Task: estimate the PBE result for the (010) surface of ZrCS (C2/m) (7.2 Å film).
Answer: E_surf 1.22 J/m²

Q: What does PBEsol give for WMoO6 (Pc)?
A: The lattice constant a is 5.307 Å, the lattice constant b is 5.241 Å and the length of lattice vector c is 7.748 Å.